Calculated properties

Task: estimate the DFT-r2SCAN result for ZnP$_{2}$N$_{4}$ [I$\bar{4}$2d, no. 122].
Answer: total magnetic moment per atom 0.00 μB per atom

Q: What does DFT-PBE give for Li$_{5}$Cu$_{2}$C$_{12}$ [P$\bar{6}$m2, no. 187]?
A: The total magnetic moment per atom is 0.00 μB per atom.

Q: What does DFT-r2SCAN give for CaAuF$_{7}$ [P$\bar{1}$, no. 2]?
A: The total magnetic moment per atom is 0.00 μB per atom.

Q: What does r2SCAN+rVV10 give for anti-Ruddlesden–Popper Ca$_{4}$As$_{2}$O?
A: The total magnetic moment per atom is 0.00 μB per atom.

Task: estimate the DFT-r2SCAN result for Rh$_{6}$Ge$_{2}$B [P$\bar{6}$2m, no. 189].
Answer: total magnetic moment per atom 0.00 μB per atom

Q: What does DFT-r2SCAN give for Th$_{2}$Co$_{2}$Al [C2/c, no. 15]?
A: The total magnetic moment per atom is 0.00 μB per atom.

Task: estimate the DFT-r2SCAN result for LaPd$_{2}$Ga$_{2}$ [P4/nmm, no. 129].
Answer: total magnetic moment per atom 0.00 μB per atom

Task: estimate the DFT-r2SCAN result for ZrHgSnTe [P4/nmm, no. 129].
Answer: total magnetic moment per atom 0.00 μB per atom

Task: estimate the DFT-r2SCAN result for Cs$_{2}$Ce(PO$_{4}$)$_{2}$ [P$\bar{3}$, no. 147].
Answer: total magnetic moment per atom 0.00 μB per atom

Q: What does DFT-r2SCAN give for TiTaO$_{4}$ [P2/c, no. 13] (remark: the magnetic order is undecided)?
A: The total magnetic moment per atom is 0.17 μB per atom.

Q: What does DFT-r2SCAN give for KPdH$_{2}$ [P4/mmm, no. 123]?
A: The total magnetic moment per atom is 0.00 μB per atom.

Q: What does DFT-r2SCAN give for Y$_{3}$AlI$_{3}$ [P$\bar{3}$1m, no. 162]?
A: The total magnetic moment per atom is 0.00 μB per atom.